r2SCAN+rVV10 gives the (11-20) facet of Ni2ZrLaGe2 [#164] (thickness t = 8.3 Å) a surface formation energy of 1.9 J/m^2.
PBEsol+D3(BJ) predicts that the (110) surface of AgInBi [F-43m] (7.2 Å film) (remark: doubtful: it includes the strain energy of another functional's geometry) has a surface formation energy of 0.9 J/m^2.